First-principles data

We ran DFT (r2SCAN) on Pt₆PdRh (P4/mmm) and found that its shear modulus is 82.3 GPa, its Young's modulus is 222 GPa, its Poisson ratio is 0.35, its density is 19 g/cm³, its hydrostatic bulk modulus is 248 GPa and its universal anisotropy index is 0.63.

We ran DFT (r2SCAN) on AmSbO₄ (P2₁/c) and found that its electrons per atom (filled shells, Am 6d) is 1.1, its band centre from the valence band top (filled shells, Am 6d) is -4.69 eV, its electrons per atom (filled shells, Am 5f) is 6.2, its band centre from the valence band top (filled shells, Am 5f) is -0.62 eV, its electrons per atom (filled shells, Sb 5s) is 0.7 and its band centre from the valence band top (filled shells, Sb 5s) is -9.94 eV.

We ran r2SCAN+rVV10 on Nb₂Se₃S (P6̄m2) and found that its elastic constant (C11) is 158 GPa, its elastic constant (C12) is 52.9 GPa, its elastic constant (C13) is 9.3 GPa, its elastic constant (C33) is 48.4 GPa and its elastic constant (C44) is 9.2 GPa.

When Mg₁₇La₂ (P6₃/mmc) is calculated with DFT (r2SCAN), the mean Bader basin volume (La) is 30.9 Å³ and the mean Bader basin volume (Mg) is 17.7 Å³.

When NaIrS₂O₈ (C2/m) is calculated with DFT (r2SCAN), the energy above hull is 0.0 meV/atom, the cohesive energy is 4.45 eV/atom, the density is 4.61 g/cm³ and the formation energy with spin-orbit coupling is -1.390 eV/atom.

When AlWV₁₄ (Cmmm) is calculated with DFT (r2SCAN), the log moment slope with log volume is 9.81 and the hydrostatic bulk modulus is 147 GPa.

We ran r2SCAN+rVV10 on LaSbTe (Pnma) and found that its absorption of a small sphere in water (400 to 700 nm) is 14 μm²/μm³ and its absorption of a small sphere in water (700 to 1350 nm) is 5.0 μm²/μm³.

When Sc8IrSn2 (C2/m) is calculated with DFT (r2SCAN), the field gradient Vzz (Sn) is 11.2 ×10²¹ V/m² and the field gradient's asymmetry (Sn) is 0.29.

We ran DFT (r2SCAN) on Ga₂Rh₄CoMn (P4/mmm) and found that its plasma frequency is 4.09 eV, its rms Fermi velocity is 5.89 ×10⁵ m/s, its resistivity times mean free path is 21.9 ×10⁻¹⁶ Ω m², its lowest plasma frequency is 3.99 eV, its highest plasma frequency is 4.13 eV and its resistivity times mean free path along best axis is 21.4 ×10⁻¹⁶ Ω m².

When YCuMgTe3 (P21/m) is calculated with r2SCAN+rVV10 shifted to the HSE06 gap, the refractive index at long wavelengths is 3.08, the electronic permittivity is 9.49, the refractive index at 589 nm is 3.52, the birefringence at long wavelengths is 0.274, the birefringence at 589 nm is 0.131 and the onset of direct absorption at 1 per μm is 1.13 eV.

We ran DFT (r2SCAN) on Zn₂Mg₁₅Ba₂ (R3̄m) and found that its interband ε2 (3 eV) is 5.9 and its interband ε2 (5 eV) is 1.2.

We ran DFT (r2SCAN) on ScKS₄ (P4/nbm) and found that its electron density of states mass is 3.7 m_e, its effective density of conduction states at 300 K is 1.8e+20 per cm³, its distance to the next conduction band is 0.30 eV, its hole mass is 0.45 m_e, its hole density of states mass is 1.1 m_e and its effective density of valence states at 300 K is 3e+19 per cm³.

We ran DFT (r2SCAN) on Y₆GeP₂Se₃ (C2/m) and found that its elastic constant (C46) is -8.0 GPa.

We ran r2SCAN+U shifted to the HSE06 gap on MoTi₃Sr₄O₁₂ (C2/m) and found that its refractive index at 589 nm (at 44° from b) is 3.18, its refractive index at 589 nm (at 6° from a) is 3.88 and its refractive index at 589 nm (at 46° from b) is 4.13.

When SnMnTl₂Cl₆ (R3̄) is calculated with hybrid DFT (HSE06), the sizes of the largest moments within atomic spheres (Mn) is 4.47 μB.

We ran DFT (r2SCAN) on PtNiCoTa (Pmmm) and found that its electrons per atom (filled shells, Ta 5d) is 4.0, its band centre from the Fermi level (filled shells, Ta 5d) is -4.03 eV, its electrons per atom (filled shells, Co 3d) is 7.9, its band centre from the Fermi level (filled shells, Co 3d) is -2.28 eV, its electrons per atom (filled shells, Ni 3d) is 8.8 and its band centre from the Fermi level (filled shells, Ni 3d) is -2.56 eV.

When Ca2SnN (Cmcm) is calculated with DFT (r2SCAN), the colour CIELAB (L*) is 75, the colour CIELAB (a*) is -2, the colour CIELAB (b*) is 11 and the colour CIELAB (C*) is 11.

We ran DFT (r2SCAN) on NaY2BiO6 (R3) and found that its energy above hull is 62 meV/atom, its cohesive energy is 5.41 eV/atom, its density is 5.83 g/cm³ and its formation energy with spin-orbit coupling is -2.498 eV/atom.

We ran DFT (r2SCAN) on Rh₆HfSi₄ (P6̄m2) and found that its states at Fermi level with spin-orbit coupling is 0.33 per eV per atom and its cohesive energy with spin-orbit coupling is 6.04 eV/atom.

We ran DFT (r2SCAN) on Al₂RhV₂ (I4/mmm) and found that its permittivity at 633 nm (ε1) is 6.5 and its permittivity at 633 nm (ε2) is 20.

We ran r2SCAN+rVV10 on LiHgOCl (Pmma) and found that its energy above hull is 23 meV/atom, its cohesive energy is 2.90 eV/atom, its density is 6.02 g/cm³ and its formation energy with spin-orbit coupling is -1.271 eV/atom.

We ran hybrid DFT (HSE06) on RuCsS₂ (C2/m) and found that its calculated band gap is 1.11 eV.

We ran DFT (r2SCAN) on TlFr₂F₄ (I4/mmm) and found that its colour CIELAB (L*) is 21, its colour CIELAB (a*) is 0.00, its colour CIELAB (b*) is -9 and its colour CIELAB (C*) is 9.

When OsRhSrO₆ (P312) is calculated with DFT (r2SCAN), the magnetic moment is 0.00 μB per atom.